Simulation summary

Calculations on a surface Si atom (bonded to 4 Si, and to Co of the adsorbate; 1.3 Å below the adsorbate-free surface's top heavy atom) beside the adsorbed product of the step Si-H* + CoCp(CO)2 → Si-Co(CO)2* + CpH on Si(100)-(2×1) with two H atoms per dimer, one at each end (coverage 0.85 per nm²) with r2SCAN+rVV10 (remark: the product may have lower forms) yield a shortest bond length Si-Si of 2.35 Å, a longest bond length Si-Si of 2.36 Å and a bond length Si-Co (to the adsorbate) of 2.38 Å. Calculations on a surface Si atom (bonded to 2 Si and 4 Ti, and to Si of the adsorbate; 0.1 Å below the adsorbate-free surface's top heavy atom; one of 2 alike) beside reacted SiCl2 (split into Si (on Si and Ti) and 2 × Cl (on Ti)) on bare C54-phase TiSi2(001) (coverage 0.64 per nm²) with r2SCAN+rVV10 (remark: the thin slab distorts; the surface is metastable, as it has a lower form; other products may be lower) yield a shortest bond length Si-Si of 2.49 Å, a longest bond length Si-Si of 2.59 Å, a shortest bond length Si-Ti of 2.54 Å, a longest bond length Si-Ti of 2.79 Å and a bond length Si-Si (to the adsorbate) of 2.30 Å.